DFT results

[DFT (PBEsol)] YSc₂AlN₄ (yttrium scandium aluminum nitride) (C2/m), +2% (010) biaxial strain: me* = 0.28 m0
[HISS] C₁₅H₁₅N₃O₂ (P1̄), at p = 1 GPa: me* = 2.89 m0
[DFT (r2SCAN)] SnGe₄Se₃Te₂ (I4mm): me* = 0.18 m0
[HSE06+D3] C₆H₄Br₂S (P2₁/c) (remark: doubtful): me* = 4.41 m0
[DFT (r2SCAN)] SrHgGeSe₄ (Ama2), at p = 3 GPa: me* = 0.44 m0
[DFT (r2SCAN)] LiNbO3-type magnesium metatitanate, under biaxial strain of +2% in the (0001) plane, other dimensions fixed (remark: doubtful): me* = 2.06 m0
[hybrid DFT (HSE06)] ordered SrS₀.₂₅Se₀.₇₅ (Cmmm) (remark: doubtful): me* = 0.39 m0
[TASK] Zr₂SnS₃Se₃ (P3m1): me* = 0.52 m0